First-principles data

* 4H-SiC(11-20), otherwise H-terminated, reaction H2O(g) → OH* + H* (dissociative adsorption; OH goes to the Si atom and H to the C atom) at two bonded surface atoms (bare Si and bare C), cell cross-section 1.07 nm² parallel to the surface: r2SCAN+rVV10 R(O-Si) in the transition-state geometry, new bond 1.87 angstrom, R(H-C) in the transition-state geometry, new bond 1.76 angstrom, d(O–H) at the TS (bond cleaved) 1.09 angstrom, lower-bound estimate of the transition structure's imaginary frequency 624 cm^-1
* a-Si3N4 with an areal density of 4.3 per nm² for NH2 and 4.3 per nm² for NH, reaction benzaldehyde → C7H6O* (in which the surface's Si-N bond parts), cell footprint 1.16 nm²: r2SCAN+rVV10 (remark: one patch of a glass that a learned potential made; the slab has a lower form) O–Si separation at the saddle point for the bond that forms 2.38 angstrom, C–N separation at the saddle point for the bond that forms 1.65 angstrom, dTS(Si–N) of the bond cleaved in the reaction 1.84 angstrom, minimum possible magnitude of the transition state's imaginary frequency 171 cm^-1, ZPE correction to the transition-state energy, relative to the separated reactants 0.08 eV
* α-cristobalite SiO2(101) with 4.9 F per nm², ligand transfer F* + Hacac → acac* + HF, which hands acac to a top Si atom (originally bonded to 3 O and 1 F), 1.63 nm² cell: r2SCAN+rVV10 interatomic O-Si distance in the activated complex (bond made by the reaction) 1.66 angstrom, interatomic H-F distance in the activated complex (bond made by the reaction) 1.10 angstrom, r(H-O) at the TS, bond broken 1.24 angstrom, r(F-Si) at the TS, bond broken 2.15 angstrom, lower-bound estimate of the imaginary harmonic frequency at the transition state 179 cm^-1
* stepped silicon (001)-(2×1) surface, rebonded SB edge structure, all other surface sites capped by H, reaction H2O(g) → OH* + H* (dissociative adsorption) at the two atoms of the upper terrace's last dimer (bare Si and bare Si), cell cross-section 4.73 nm² parallel to the surface: r2SCAN+rVV10 R(O-Si) in the transition-state geometry, new bond 1.84 angstrom, R(H-Si) in the transition-state geometry, new bond 1.96 angstrom, d(O–H) at the TS (bond cleaved) 1.19 angstrom, lower-bound estimate of the transition structure's imaginary frequency 1127 cm^-1